DFT results

Pb4O2SCl2 (C2/m, #12) was studied in r2SCAN+rVV10, where its occupation n_3p per S atom equals 4.7, its S 3p-band center vs. VBM (occupied states) equals -2.13 eV, its occupation n_3p per Cl atom equals 5.5 and its Cl 3p-band center vs. VBM (occupied states) equals -2.89 eV.

Sr2Ag4In3Sn (P-4m2, #115) was studied in r²SCAN, where its ΔHf equals -0.33 eV atom⁻¹.

Zr2GaC (P63/mmc) was studied in r²SCAN, where its calculated band gap Eg equals 0.00 eV.

Within r²SCAN, ScPd2Pb (Fm-3m) is found to have a wavelength at the reflectance minimum of 480 nm and a R at the reflectance dip of 34 %.

TiCr3Ga2C2 (P3m1, #156) was studied in r²SCAN, where its bulk modulus equals 137 GPa.

Hf2Ni2Rh4C (I4/mmm, #139) was studied in r²SCAN, where its occupation n_2p per C atom equals 3.2 and its barycentre of the filled part of the C 2p band referenced to the Fermi energy equals -6.61 eV.

Within r²SCAN, Ba3LaIn4 (P4/mmm) is found to have an elastic stiffness constant C11 of 39.7 GPa, an elastic stiffness constant C12 of 22.1 GPa, an elastic stiffness constant C13 of 22.9 GPa, an elastic stiffness constant C33 of 43.0 GPa, an elastic stiffness constant C44 of 24.6 GPa and an elastic stiffness constant C66 of 28.0 GPa.

Mg5AgGa2 (Pbam, #55) was studied in r²SCAN, where its average partial charge on magnesium by Bader partitioning equals 1.45 e, its average partial charge on silver by Bader partitioning equals -2.44 e and its average partial charge on gallium by Bader partitioning equals -2.41 e.

Ni8IrS8 (Fm-3m, #225) was studied in r²SCAN, where its lightness in the CIE L*a*b* color space equals 79, its color coordinate a* equals -5, its CIELAB yellow-blue coordinate b* equals 11 and its CIE 1976 a,b chroma equals 13.

Er3NiAl3Ge2 (P-62m, #189) was studied in r²SCAN, where its average atomic basin volume of erbium from Bader analysis equals 16.1 Å³, its average atomic basin volume of nickel from Bader analysis equals 23.6 Å³, its average atomic basin volume of aluminum from Bader analysis equals 13.2 Å³ and its average atomic basin volume of germanium from Bader analysis equals 28.2 Å³.

Sc6SiAs2Se3 (C2/m) was studied in r²SCAN, where its elastic stiffness constant C46 equals -7.6 GPa.

Ag2GaGeS4 (I-4, #82) was studied in r²SCAN, where its ρ × λ (worst axis) equals 138 ×10⁻¹⁶ Ω m² and its transport spin polarization Pt equals -50 %.

Within HSE, SrAcON (P4/mmm) is found to have a calculated Eg (direct) of 1.13 eV, a calculated fundamental gap including spin–orbit effects of 0.56 eV and a calculated direct band gap with SOC of 0.70 eV.

Y4RhZn2Al (R-3m) was studied in r²SCAN, where its real relative permittivity (n² − k²) at 633 nm equals 0.33 and its imaginary part of the dielectric constant at a wavelength of 633 nm equals 16.

Ba2PtPuO6 (C2/m, #12) was studied in r²SCAN, where its electron effective mass me* at 2° from c equals 0.93 mₑ, its electron effective mass along the b axis equals 3.3 mₑ and its effective electron mass at 2° to the a* axis equals 19 mₑ.

BaCaNi4Si2 (P-6m2) was studied in r²SCAN, where its ρ × λ (worst axis) equals 238 ×10⁻¹⁶ Ω m².

Within r2SCAN+rVV10, Tl(HF)2(AsF6)F2 (P21/c, #14) is found to have an E_hull of 0.0 meV/atom, an E_coh per atom of 3.40 eV atom⁻¹, a crystallographic density Dx of 4.74 g/cm3 and an energy of formation including the spin-orbit interaction of -2.039 eV atom⁻¹.

Within r²SCAN, Ti2Cr3Fe (R-3m, #166) is found to have an imaginary part of the interband dielectric function at 0.5 eV of 43, an imaginary part of the interband dielectric function at 0.75 eV of 43, an imaginary part of the interband dielectric function at 1 eV of 44, an imaginary part of the interband dielectric function at 1.25 eV of 40, an imaginary part of the interband dielectric function at 1.5 eV of 43 and an imaginary part of the interband dielectric function at 2 eV of 36.

Within r2SCAN+rVV10, Zr4PTe4 (C2/m, #12) is found to have a N_4d(EF) of Zr in states/(eV·Zr atom) of 0.55, a N_3p(EF) of P in states/(eV·P atom) of 0.024, a N_5s(EF) of Te in states/(eV·Te atom) of 0.004 and a N_5p(EF) of Te in states/(eV·Te atom) of 0.077.

Within r2SCAN+U, Na2Cr(CO3)(PO4) (P21/m, #11) is found to have an electron effective mass along the b axis of 2.0 mₑ.

Within r²SCAN, Ba2MgIn3 (Fmmm) is found to have a lightness in the CIE L*a*b* color space of 75, a color coordinate a* of 4, a CIELAB yellow-blue coordinate b* of 0.00 and a CIE 1976 a,b chroma of 4.

Within r²SCAN, K5EuMo4O16 (P2/m, #10) is found to have a nearest-neighbour bond length d(Mo–O) of 1.73 angstrom, a nearest-neighbour bond length d(Eu–O) of 2.31 angstrom and a nearest-neighbour bond length d(K–O) of 2.58 angstrom.

Within r2SCAN+U, La3VO6 (Cmc21, #36) is found to have an effective valence band density of states (300 K) of 3.6e+20 cm⁻³, a ΔE to next VB (same spin) of 0.00 eV and an energy separation between the spin-up and spin-down valence-band maxima of 2.61 eV.

BaCo2In9 (P6/mmm, #191) was studied in r²SCAN, where its imaginary part of the interband dielectric function at 3 eV equals 19 and its imaginary part of the interband dielectric function at 5 eV equals 5.4.

Within r²SCAN, Y12Co6Ge (Im-3) is found to have an average partial charge on yttrium by Bader partitioning of 1.24 e, an average partial charge on cobalt by Bader partitioning of -1.85 e and an average partial charge on germanium by Bader partitioning of -2.35 e.

Within r2SCAN+rVV10, C21H14N2OS (P-1) is found to have an E_hull of 220 meV/atom, an E_coh per atom of 5.39 eV atom⁻¹ and a crystallographic density Dx of 1.45 g/cm3.

Within r2SCAN+rVV10, RbAgZnSe2 (Cmme) is found to have an E_hull of 28 meV/atom, an E_coh per atom of 3.04 eV atom⁻¹ and a crystallographic density Dx of 5.13 g/cm3.

Within r²SCAN, Ca5Zn (P4/mmm, #123) is found to have an occupation n_3d per Zn atom of 10 and a barycentre of the filled part of the Zn 3d band referenced to the Fermi energy of -7.12 eV.

Within r2SCAN with spin–orbit coupling, Rb2TcH9 (P-62m) is found to have a valence-band spin splitting Δv of 6 meV and an energy separation of the spin-split conduction bands of 0.00 meV.

Within r²SCAN, diindium trisulfide (I41/amd, #141) is found to have an n-type DOS effective mass of 0.19 mₑ, a Nc at room temperature of 2.1e+18 cm⁻³, an energy difference between the first and second conduction bands of 0.47 eV, a hole eff. mass of 1.6 mₑ, a DOS effective mass m*_DOS (holes) of 4.7 mₑ and an effective valence band density of states (300 K) of 2.6e+20 cm⁻³.

Within r²SCAN, LaPd2Ge2 (I4/mmm, #139) is found to have a bulk modulus of 114 GPa.

Ti2PtC (R-3m, #166) was studied in r²SCAN, where its optical absorption per unit volume of a small spherical particle in water between 400 and 700 nm equals 12 μm²/μm³ and its optical absorption per unit volume of a small spherical particle in water between 700 and 1350 nm equals 6.2 μm²/μm³.